PBE0-D3(BJ)//ωB97X-D3(BJ) gives gaseous TaCl2I⁻ (quartet, anion of: dichloroiodotantalum) an electronic energy of the doublet relative to the quartet of 0.40 eV. B2GP-PLYP-D3(BJ)//ωB97X-D3(BJ) predicts that gaseous Ir(dmae)⁻ (quartet, anion of: (2-dimethylaminoethoxo)iridium) (remark: a ground state's spin is unsure) has an electronic energy of the doublet relative to the quartet of 0.25 eV. PBE0-D3(BJ)//ωB97X-D3(BJ) gives gaseous WCl2Br (name: bromodichlorotungsten) (remark: the doublet is spin-contaminated, so the true gap may differ much) an electronic energy of the doublet relative to the quartet of 0.58 eV. r2SCAN-D4//ωB97X-D3(BJ) gives gaseous MoOBr (name: bromooxomolybdenum) (remark: the doublet is spin-contaminated, so the true gap may differ much) an electronic energy of the doublet relative to the quartet of 0.47 eV.